parallel bilayer of GeI2 midway between AbC AbC and AbC BcA stacking, stacking listed bottom to top, anions in uppercase by HSE06-D3(BJ) on r²SCAN+rVV10 geometries (remark: not checked against measurements; sensitive to the layer spacing, which this method didn't relax) => relative energy with respect to AbC AbC stacking 25.52 meV per unit cell
parallel-stacked CdI2-type ZnBr2-on-SnS2 bilayer, AbC BcA, stacking listed bottom to top, anions in uppercase, layers strained to a common in-plane lattice constant by HSE06-D3(BJ) on r²SCAN+rVV10 geometries (remark: not checked against measurements; sensitive to the layer spacing, which this method didn't relax) => relative energy with respect to AbC AbC stacking 5.73 meV per unit cell
bilayer of BiTeI (I-Bi-Te from the bottom) on BiTeI (Te-Bi-I from the bottom) with its upper layer shifted 1/6 of the cell's long diagonal from AbC CaB stacking, AbC AbC at 1/3, with sites lettered bottom first and anions capitalized by r²SCAN+rVV10 (remark: not checked against measurements) => relative energy with respect to AbC AbC stacking 50.09 meV per unit cell, interlayer separation measured between the facing planes of atoms 3.773 angstrom
a parallel bilayer of CdI2 in AbC BcA stacking, sites lettered from the bottom, anions in capitals by DFT-LDA (remark: not checked against measurements) => relative energy with respect to AbC AbC stacking 6.30 meV per unit cell, interlayer separation measured between the facing planes of atoms 3.316 angstrom, wavenumber of the rigid-layer shear mode 11.9 cm⁻¹, LB mode frequency (rigid-layer approximation) 23.4 cm⁻¹
bilayer of ZrSSe (Se-Zr-S from the bottom) on ZrSSe (S-Zr-Se from the bottom) in AbC CaB stacking, stacking listed bottom to top, anions in uppercase by optB86b-vdW (remark: not checked against measurements; sensitive to the choice of valence shells) => relative energy with respect to AbC AbC stacking 91.13 meV per unit cell, interlayer separation measured between the facing planes of atoms 3.606 angstrom
HfSSe-on-ZrS2 heterobilayer at a fractional upper-layer shift of 5/12 of the long unit-cell diagonal from the AbC CaB registry, HfSSe ordered Se-Hf-S bottom to top, strain-matched to a common lattice, stacking letters run upward with anion sites capitalized, AbC AbC falls at 1/3 by r²SCAN+rVV10 (remark: not checked against measurements) => relative energy with respect to AbC AbC stacking 11.51 meV per unit cell, interlayer separation measured between the facing planes of atoms 3.133 angstrom, electrostatic potential difference (vacuum above minus vacuum below) 75.2 mV
bilayer of HfSSe (Se-Hf-S from the bottom) on HfSSe (S-Hf-Se from the bottom) in AbC CaB stacking, stacking listed bottom to top, anions in uppercase by rev-vdW-DF2 (remark: not checked against measurements; sensitive to the choice of valence shells) => relative energy with respect to AbC AbC stacking 84.68 meV per unit cell, interlayer separation measured between the facing planes of atoms 3.644 angstrom
PtSSe-on-ZrS2 heterobilayer at a fractional upper-layer shift of 7/12 of the long unit-cell diagonal from the AbC CaB registry, PtSSe ordered S-Pt-Se bottom to top, strain-matched to a common lattice, stacking letters run upward with anion sites capitalized, AbC AbC falls at 1/3 by r²SCAN+rVV10 (remark: not checked against measurements) => relative energy with respect to AbC AbC stacking 29.57 meV per unit cell, interlayer separation measured between the facing planes of atoms 3.094 angstrom, electrostatic potential difference (vacuum above minus vacuum below) 718.8 mV
SnSSe-on-PtSe2 heterobilayer at a fractional upper-layer shift of 1/6 of the long unit-cell diagonal from the AbC CaB registry, SnSSe ordered Se-Sn-S bottom to top, strain-matched to a common lattice, stacking letters run upward with anion sites capitalized, AbC AbC falls at 1/3 by r²SCAN+rVV10 (remark: not checked against measurements) => relative energy with respect to AbC AbC stacking 53.20 meV per unit cell, interlayer separation measured between the facing planes of atoms 3.523 angstrom, electrostatic potential difference (vacuum above minus vacuum below) -223.3 mV
ZrSSe-on-ZrS2 bilayer, AbC BcA stacked, with the ZrSSe layer ordered S-Zr-Se upward, stacking listed bottom to top, anions in uppercase, layers strained to a common in-plane lattice constant by HSE06-D3(BJ) on r²SCAN+rVV10 geometries (remark: not checked against measurements; sensitive to the layer spacing, which this method didn't relax) => relative energy with respect to AbC AbC stacking 32.28 meV per unit cell
parallel bilayer of MgCl2 with its upper layer shifted 7/12 of the cell's long diagonal from AbC CaB stacking, AbC AbC at 1/3, with sites lettered bottom first and anions capitalized by r²SCAN+rVV10 (remark: not checked against measurements) => relative energy with respect to AbC AbC stacking 5.28 meV per unit cell, interlayer separation measured between the facing planes of atoms 3.178 angstrom
SnSSe-on-ZrS2 bilayer, AbC BcA stacked, with the SnSSe layer ordered S-Sn-Se upward, stacking listed bottom to top, anions in uppercase, layers strained to a common in-plane lattice constant by DFT-LDA (remark: not checked against measurements) => relative energy with respect to AbC AbC stacking 28.38 meV per unit cell, interlayer separation measured between the facing planes of atoms 2.893 angstrom, electrostatic potential difference (vacuum above minus vacuum below) 201.9 mV, wavenumber of the rigid-layer shear mode 13.1 cm⁻¹, LB mode frequency (rigid-layer approximation) 35.0 cm⁻¹
parallel bilayer of CdI2-type ZnBr2 in AbC BcA stacking, stacking listed bottom to top, anions in uppercase by rev-vdW-DF2 (remark: not checked against measurements; sensitive to the choice of valence shells) => relative energy with respect to AbC AbC stacking 2.56 meV per unit cell, interlayer separation measured between the facing planes of atoms 3.267 angstrom
SnS2-supported HfSSe layer (S-Hf-Se upward) in AbC CaB registry, stacking listed bottom to top, anions in uppercase, layers strained to a common in-plane lattice constant by DFT-LDA (remark: not checked against measurements) => relative energy with respect to AbC AbC stacking 71.71 meV per unit cell, interlayer separation measured between the facing planes of atoms 3.482 angstrom, electrostatic potential difference (vacuum above minus vacuum below) -164.5 mV